Simulation summary

compound  case  method  remark  energy relative to the bulk cubic (fluorite, Fm-3m) phase and free H2O at 0 K [meV per cation]
a free-standing (110) film of 8 cation layers cut from cubic (fluorite, Fm-3m) CeO2  with 2 H2O taken up on each face per 42 Å² cell  one-shot HSE06 on r2SCAN+rVV10 orbitals and geometries  not checked against measurements  121.9